DFT results

the study of a defect (r²SCAN+rVV10, against HSE06's band edges, with one trapped carrier's self-interaction removed) predicts that a substitutional Be impurity at the Al site (Be_Al) in AlSeI [No. 62] has a defect formation energy at mid-gap under the most favorable growth conditions of 0.79 eV and an acceptor-related photoluminescence band maximum ħω_max of 1.30 eV.
the study of a defect in DD-RSH-CAM (with r²SCAN's lattice and size correction) gives P on S's site in wurtzite-stannite Cu2ZnGeS4 [Pmn21] a DD-RSH-CAM acceptor ionisation energy of the defect, measured from the valence band edge of 1.14 eV and a min(E_T − E_V, E_C − E_T) for the deepest defect level in DD-RSH-CAM of 1.14 eV.
DFT (r2SCAN) predicts that Ru₂Co₂Y₂CaSrSi₄ [No. 17] has a ΔE_f of -0.66 eV atom⁻¹.
r²SCAN+U+rVV10 predicts that Mn23V2O50 [C2/m] has a bulk elastic modulus of 76 GPa.
r²SCAN+rVV10 gives Zr₄HfY₃CsN₉ [No. 156] an average volume per atom of 13.8 Å^3/atom.
In experiments on LaSb (NaCl type, Fm-3m), the band gap is 0 eV (a metal, no gap). hybrid DFT (HSE06) predicts that LaSb [No. 194] has a calculated energy gap of 0.08 eV.
DFT (r2SCAN) gives Pd₅NiTi₂ [No. 63] a magnetization M of 0.00 Bohr magnetons per atom.
DFT (r2SCAN) predicts that RhScTe [No. 186] has an average volume per atom of 21.8 Å^3/atom.
r²SCAN+rVV10 predicts that PtTe [No. 129] has a modulus of rigidity of 39 GPa and a Young's modulus of 97 GPa.
r²SCAN+rVV10 predicts that the (100) surface of Zn4Ga7O4N7HF [Pm] has an electron affinity (semilocal DFT) of 6.65 eV and an ionisation potential from a semi-local functional of 8.06 eV.
DFT (r2SCAN) gives CoY [No. 221] a D_calc of 6.30 g cm⁻³, a decomposition energy (negative if stable) of 26 meV atom⁻¹, an E_coh per atom of 4.51 eV atom⁻¹ and a DOS at the Fermi level of 0.42 per eV per atom.
DFT (r2SCAN) predicts that In₂CdGeN₄ [No. 121] has a modulus of rigidity of 63 GPa and a Young's modulus of 166 GPa.
DFT (r2SCAN) predicts that Cu₄Ac₃Si₄ [No. 71] has a bulk elastic modulus of 88 GPa.
DFT (r2SCAN) predicts that WMnFeAl [F-43m] has a bulk elastic modulus of 266 GPa.
r²SCAN+rVV10 gives a GeS₂(0 1 1) slab [No. 24] (remark: may be polar) a specific surface energy of 0.28 J m⁻².
DFT (r2SCAN) predicts that a Cu₉BaGe₄(0 0 1) slab [No. 140] has a r²SCAN adsorption energy E_ads of molecularly adsorbed H₂O of -0.66 eV.
DFT (r2SCAN) gives AlTi4N4 [I4/m] an average volume per atom of 10.3 Å^3/atom.
DFT (r2SCAN) predicts that Pd2TlP2 [I4/mmm] has a ΔE_f of -0.22 eV atom⁻¹.
DFT (r2SCAN) predicts that Pt₂Ni [No. 62] has an average volume per atom of 14.0 Å^3/atom.
DFT (r2SCAN) gives Y₂C [No. 164] a bulk elastic modulus of 62 GPa.
DFT (r2SCAN) gives KPd2 [Fd-3m] a magnetization M of 0.00 Bohr magnetons per atom.
DFT (r2SCAN) gives PtScAs [No. 216] a D_calc of 9.08 g cm⁻³, a decomposition energy (negative if stable) of 12 meV atom⁻¹, an E_coh per atom of 5.44 eV atom⁻¹ and a DOS at the Fermi level of 0.00 per eV per atom.
DFT (r2SCAN) predicts that Sr3Cu2Sc2O5Te2 [I4/mmm] has a D_calc of 5.59 g cm⁻³, a decomposition energy (negative if stable) of 30 meV atom⁻¹ and an E_coh per atom of 5.40 eV atom⁻¹.
DFT (r2SCAN) gives a SnBaLi₂Se₄(1 1 0) slab [No. 121] a specific surface energy of 0.45 J m⁻².